## MoCoP2 (P63/mmc)
r2SCAN results
Im ε_inter at ħω = 0.5 eV: 2.2
Im ε_inter at ħω = 0.75 eV: 10
Im ε_inter at ħω = 1 eV: 21
Im ε_inter at ħω = 1.25 eV: 21
Im ε_inter at ħω = 1.5 eV: 25
Im ε_inter at ħω = 2 eV: 19

## La(OH)Se (P2_1/m)
r2SCAN shifted to the HSE06 gap results
long-wavelength refractive index: 2.21
high-frequency relative permittivity: 4.87
refractive index at 589 nm: 2.32
long-wavelength birefringence: 0.233
birefringence value (Δn) at λ = 589 nm: 0.292
reciprocal dispersive power: 14

## Er2FeGa8 (P4/mmm)
r2SCAN results
formation energy per atom: -0.44 eV per atom

## Y2RuPt (P4/mmm)
r2SCAN results
elastic stiffness constant C11: 185 GPa
elastic stiffness constant C12: 89.7 GPa
elastic stiffness constant C13: 88.9 GPa
elastic stiffness constant C33: 196 GPa
elastic stiffness constant C44: 47.8 GPa
elastic stiffness constant C66: 40.1 GPa

## thiospinel CuTi2S4
r2SCAN results
incompressibility: 100 GPa

## gallium metaphosphate (GaP3O9) (Cc)
HSE06 results
computed band gap Eg: 7.26 eV

## C2H7Cl2MnNO2 (C2/c)
r2SCAN+U+rVV10 results
formation energy relative to the convex hull: 44 meV/atom
mass density: 2.02 g/cc

## CaFe3Si2 (P6_3/mmc)
r2SCAN results
optical dielectric constant (real part, 633 nm): -4.6
imaginary dielectric function ε2(633 nm): 12